Calculated properties

Task: estimate the rev-vdW-DF2 result for Ni/Si-terminated NiSi(111) with adsorbed CH3N(CH3)CH2CHNCH3.
Answer: closest N(ads)–Si(surf) contact 1.75 Å, closest C(ads)–Si(surf) contact 1.99 Å, longest C-N bond length in the adsorbate 1.50 Å and r(C–C) within the adsorbate 1.53 Å

Q: What does rev-vdW-DF2 give for Me-amd* + SiH* formation from SiHN(C(CH3)(NCH3))(CH3)* on a (10-15)-oriented Ru surface (Me-amd: N,N'-dimethylacetamidinate) (remark: not checked against measurements)?
A: The reaction energy E_rxn, non-interacting separate adsorbates is -0.57 eV.